[r2SCAN on HSE06 geometries] 4H-silicon carbide (P6₃mc, #186), Pd replacing Si, 4H polytype, charge +1, spin 1/2, on the hexagonal site of Si, about C3v symmetry, nucleus: Si with 4 C at 1.88 to 1.89 Å, 4.63 Å from the atom with the most spin, mean of 3 alike: Voronoi atomic spin population ρ = 0.004 electrons
[r²SCAN] interstitial hydrogen near the interface between SiO₂ and Si(111), z = 0.1 Å into a-SiO₂ (z = 0 at interface 1), nearest bonded atoms 2 Si at q = +1 and 1 Si at q = -1 (remark: one site in one model; a metastable level in HSE06; the same calculation in HSE06 missed its lab check): +1/0 CTL with respect to the VBM of Si = 0.42 eV, 0/-1 CTL with respect to the VBM of Si = 0.48 eV
[HSE06 ΔSCF on r2SCAN+rVV10 geometries] α-cristobalite SiO2(101) with 4.9 F per nm², O atom (bonded to C and Al, and to Si of the surface) of intact adsorbed AlMe2(OiPr), coverage 0.61 per nm² (remark: its lab check passed, but had no case like this): binding energy Eb of the oxygen 1s level with respect to the vacuum level of the surface without adsorbates (calibrated to one measured line) = 539.56 eV, O 1s binding energy shift relative to the substrate peak = 0.58 eV
[DD-r2SCAN] wurtzite aluminum nitride (P6₃mc, #186), Ge replacing Al paired with a N monovacancy, M_tot = 0 μ_B at q = +2, M_tot = 1 μ_B at q = +1 (remark: such values missed their lab check): vertical optical emission energy, conduction band to defect, charge +2 before capture = 2.04 eV, vertical absorption energy for exciting an electron from the defect at charge +1 to the conduction band = 4.13 eV, vertical emission energy for radiative capture of a hole by the defect in charge state +1 = 2.52 eV, vertical photoionization energy for hole emission from charge state +2 = 4.61 eV
[GGA-PBEsol] NH₂/NH-terminated β-Si₃N₄(0001) (6.0 NH₂ nm⁻², 6.0 NH nm⁻²), band of the N-H stretch of weakly hydrogen-bonded NH bonded to two Si (one mode per cell) at the reacting site after the step N-H* + SiCl4 → N-SiCl3* + HCl, simulation cell of 1.5 nm² (remark: not checked against measurements; the product may have lower forms; rough, from few k-points): in-plane infrared intensity Ix + Iy per cell = 110 km/mol
[r2SCAN on r2SCAN+rVV10 geometries] wurtzite ZnO (101̄0) slab model (space group P63mc, 6 cation layers, no substrate), bare 2×1 slab cell with 2 N on O sites and 1 vacant O site per 34 Å² cell, dopants in the outermost cation layer (remark: the same calculation in r2SCAN+rVV10 missed its lab check; unsure, as the film's gap is nearly or fully closed in r2SCAN+rVV10 with the dopants in the middle): segregation energy relative to dopants at the film center (negative when segregation is favored) = -0.789 eV per N
[RPBE//rev-vdW-DF2] SiH3CH3 adsorbed on Si-terminated MnP-type RhSi(011) (axes b < a < c) precovered with 12.6 Si per nm², 1.58 nm² cell (remark: the same calculation in rev-vdW-DF2 missed its lab check on clean surfaces; the search may have missed a lower arrangement of the layer; it binds differently on the clean surface): shift in adsorption energy vs. the clean surface (positive if weaker) = 0.00 eV
[DD-r2SCAN] rutile SnO2 (P42/mnm), C on O's site, net spin 1 μB at charge +5 and 0 μB at charge +4, in a metastable form at charge +5 (remark: it has rearranged away from the named sites; one charge is never the lowest (negative U); the same atoms are lower as another defect; a lower electronic state was found; an unsure charge correction; such barriers missed their lab check, and real ones can be far lower): electron capture barrier from Marcus theory (initial charge state +5) = 0.14 eV, classical hole capture barrier at charge +4 from the configuration coordinate diagram = 0.05 eV, ΔEb for h⁺ capture (Marcus), initial charge state +4 = 0.02 eV